DFT results

formula & space group & system & method & remark & result \\
\hline
In2 S1 Se5 Y2 & Cm, no. 8 & -4.5% uniaxial strain along [001], other dimensions held & PET-OMat-S+D3(BJ) (machine-learned potential) & - & softest optical mode frequency at q = 0 (negative if unstable) 36.50 cm^-1 \\
As1 Ni1 Te1 & P3m1, no. 156 & - & rVV10 & - & softest optical mode frequency at q = 0 (negative if unstable) 96.32 cm^-1 \\
ordered Hf1.5Ti0.5Rh & P4mm, no. 99 & -1.5% biaxial strain in the (001) plane & DFT-r2SCAN & - & softest optical mode frequency at q = 0 (negative if unstable) 66.05 cm^-1 \\
Cu2 O6 Si1 Sn1 & Pmm2, no. 25 & +2.25% shear strain between [100] and [010] & PET-OMat-S (machine-learned potential) & not the ground state & softest optical mode frequency at q = 0 (negative if unstable) 25.08 cm^-1 \\
Ti2CoPb intermetallic & F-43m, no. 216 & - & EAM (force field) & - & softest optical mode frequency at q = 0 (negative if unstable) 117.0 cm^-1 \\
ruthenium telluride (RuTe5) & Cmmm, no. 65 & at 1.5 GPa & rVV10 & - & softest optical mode frequency at q = 0 (negative if unstable) -49.50 cm^-1 \\
ordered CdS0.25Te0.75 & Pmm2, no. 25 & - & DFT-PBEsol & - & softest optical mode frequency at q = 0 (negative if unstable) 31.75 cm^-1; average κL at 300 K 3.912 W m⁻¹ K⁻¹; Tr(κL)/3 at 300 K with zero isotopic mass variance 3.961 W m⁻¹ K⁻¹ \\
CaZn2Sn intermetallic & Fm-3m, no. 225 & - & DFT-PBEsol & - & softest optical mode frequency at q = 0 (negative if unstable) 109.8 cm^-1; electron-phonon interaction constant lambda 0.544; 300 K electron mean free path 8.681 nm \\